Computed values

We ran DFT-r2SCAN on the (100) facet of SrRh₂Ga₂ (I4/mmm, #139) (4.3 Å thick) and found that its E_surf is 1.39 J/m^2.
When the (100) facet of TiRh₅ (Cmmm, #65) (7.6 Å thick) is calculated with WC, the calculated bandgap energy is 0.00 eV.
When the neutral zinc vacancy (V(Zn)) (next to 3 Pd and 9 Zn) in PdZn₅ (P6̄2m, #189) (36-atom simulation cell, Pd-rich chemical potentials) is calculated with DFT-PBEsol, the E_f is 0.74 eV.
We ran DFT-PBEsol on Mg₂Ga₁₀B₃N₃P₁₂ (Cm, #8) (far configuration) (remark: doubtful) and found that its total magnetic moment per cell is 0.365 μ_B and its largest atomic spin magnetic moment is 0.031 μ_B.
We ran DFT-PBEsol on the (100) facet of Mg₄In₅Ga (P1̄, #2) (10.2 Å thick) and found that its density of states within about 0.2 eV of the Fermi energy is 0.475 states/eV per atom.
We ran DFT-r2SCAN on ScSi (Pnma, #62) and found that its cell length a is 7.398 angstrom, its b-axis length is 3.663 angstrom, its c is 5.344 angstrom, its ρ is 3.350 g/cc, its average nearest-neighbor distance is 2.591 angstrom and its shortest interatomic distance is 2.413 angstrom. In experiments on ScSi (CrB type, Cmcm), the density is 3.36 g/cm³.
We ran DFT-r2SCAN on the (001) facet of Y₂FeC₂ (C2/m, #12) (16.9 Å thick) and found that its calculated bandgap energy is 0.00 eV.
We ran DFT-HSE06 on a (110) film of TiRh8 (about 11 Å thick ({100} on the underlying cubic axes), with Pt for the outermost Rh) and found that its E_vac − EF is 5.20 eV.
When a niobium-for-tantalum substitution (Nb(Ta)) (site 1 of 2) in TiTaC (R3m, #160) (1/8 substitution) is calculated with DFT-r2SCAN, the cell length a is 6.113 angstrom, the c is 15.00 angstrom, the average bond length at the dopant site (3 nearest neighbors) is 2.213 angstrom and the atomic volume change ΔΩ/Ω0 is 0.160 %.
When the (010) facet of SrHN (Cmcm, #63) (12.6 Å thick) is calculated with DFT-HSE06, the CBM depth below vacuum is 1.16 eV.
When a silver-for-germanium substitution (Ag(Ge)) in Cu₂GeS₃ (Imm2, #44) (1/5 substitution) is calculated with optB88-vdW, the density of states within about 0.4 eV of the Fermi energy is 0.348 states/eV per atom.
When a neutral chromium-on-vanadium antisite (Cr(V)) in TiVCrMn (F4̄3m, #216) (32-atom host supercell, chemical potentials taken from the elemental phases) is calculated with MACE-MPA-0 (machine-learned potential), the E_f is 0.32 eV.
When SrCuCo₂F₈ (Cmmm, #65) is calculated with PBEsol+U, the magnetization M is 0.58 μB per atom.
When the (112̄0) facet of TaVB₄ (P6/mmm, #191) (9.1 Å thick) is calculated with optPBE-vdW, the E_vac − EF is 5.12 eV.
When Ni substituting for Co in CoSi4 (P3121) (1 in 6) is calculated with DFT-r2SCAN, the cell length a is 5.722 angstrom, the c is 7.244 angstrom, the average bond length at the dopant site (8 nearest neighbors) is 2.374 angstrom and the atomic volume change ΔΩ/Ω0 is 0.434 %.
We ran DFT-HSE06 on a lithium-for-palladium substitution (Li(Pd)) in Ba₄Pd₃ (I4̄3d, #220) (1/12 substitution) and found that its density of states within about 0.4 eV of the Fermi energy is 0.498 states/eV per atom.
We ran DFT-PBEsol on an indium-for-zinc substitution (In(Zn)) (site 1 of 3) in Ca₂PdZn₄Si₃ (P4̄m2, #115) (1/12 substitution) (remark: doubtful: it relaxed to a cell whose proportions differ from the given one's by over 8%) and found that its energy of substitution is 0.77 eV.
When Ti9Fe2Au16 (C2/m) (far pair) is calculated with DFT-r2SCAN, the minimum Fe–Fe separation is 4.098 angstrom.
We ran DFT-HSE06 on a neutral oxygen interstitial (Oᵢ) in NiV₂O₆ (C2/c, #15) (36 atoms/cell) and found that its largest host-atom relaxation distance is 0.434 angstrom.
We ran DFT-HSE06 on the (11-20) surface of Ru5Ni3 (P3m1) (4.0 Å film) and found that its calculated bandgap energy is 0.00 eV.
We ran MS-PBEl on the (100) facet of Mg₄Ag₃ (I4/mmm, #139) (8.3 Å thick) and found that its E_vac − EF is 3.64 eV.
We ran DFT-r2SCAN on the neutral germanium vacancy (V(Ge)) (site 9 of 11) in Sn₄Ge₁₁Si (P3m1, #156) (48-atom host supercell, chemical potentials taken from the elemental phases) (remark: doubtful: a label or description may not fit the structure that was computed) and found that its E_f is 1.43 eV.
We ran DFT-r2SCAN on Cd3ZnSe4 (Amm2) and found that its cell length a is 4.241 angstrom, its b-axis length is 8.516 angstrom and its c is 12.06 angstrom.
We ran DFT-HSE06 on the (001) facet of HfZrBi (Pnma, #62) (14.2 Å thick) and found that its E_vac − EF is 3.42 eV.
We ran DFT-HSE06 on a vanadium-for-zirconium substitution in ZrTiZnGa (I4̄m2, #119) (1/8 substitution) and found that its density of states within about 0.4 eV of the Fermi energy is 0.564 states/eV per atom.
We ran DFT (LDA) on F substituting for O in Sc3ZnO (P63/m) (1 in 6) and found that its density of states within about 0.4 eV of the Fermi energy is 0.940 states/eV per atom.
We ran DFT-PBEsol on the (10-10) surface of ScAgTe2 (P-3m1) (10.8 Å film) and found that its E_surf is 0.52 J/m^2.
We ran DFT-HSE06 on TiMo₃N₄ (P6₃/mmc, #194) and found that its bulk modulus B is 371 GPa.
We ran PET-OMat-S (machine-learned potential) on Ir₄Pt₄Cu₅Ni (P1, #1) and found that its average volume per atom is 13.8 A^3/atom.
When Ba2SrS3 (Immm) is calculated with DFT-PBEsol, the directional harmonic mean hole mass ⟨1/mh*⟩⁻¹ is 0.543 mₑ, the Voigt–Reuss–Hill shear modulus is 28.02 GPa, the aggregate Young's modulus Y (VRH) is 70.41 GPa, the ν_VRH is 0.256 and the longitudinal wave speed cL in a polycrystal is 4.500 km s⁻¹.
We ran r2SCAN+D3(BJ)-ATM on a phosphorus-for-sulfur substitution (P(S)) (site 3 of 3) in Zn₆S₅Te (R3, #146) (1/20 substitution) (remark: doubtful: it includes the strain energy of another functional's geometry) and found that its energy of substitution is 2.52 eV.
When the (001) facet of CrIr₄ (I4/m, #87) (5.7 Å thick) is calculated with MACE-MPA-0 (machine-learned potential), the E_surf is 2.71 J/m^2.